Simulation summary

Q: What does r²SCAN give for LuScGe2 in Pm?
A: The density ρ is 7.566 g/cm^3, the average distance from each atom to its closest neighbor is 2.727 Å, the Sc–neighbour distance averaged over the 7 closest atoms is 2.908 Å and the Lu–neighbour distance averaged over the 7 closest atoms is 2.910 Å.

Q: What does r²SCAN give for SrAg9Zn3 in C2/m?
A: The a-axis length is 5.285 Å, the lattice parameter b is 13.53 Å and the unit-cell edge length c is 7.010 Å.

Task: estimate the AM05 result for the point defect Sc_Al^× in intermetallic ScHfAl4 in F-43m (48-atom simulation cell).
Answer: near-Fermi-level density of states (DOS, window half-width ≈ 0.4 eV) 0.485 states/eV per atom

Q: What does r2SCAN-L give for the point defect Pb_Mg in intermetallic BaCa4Mg in P4/mmm (1 out of 4) (remark: doubtful: it includes the strain energy of another functional's geometry)?
A: The substitution energy E_sub is -1.32 eV.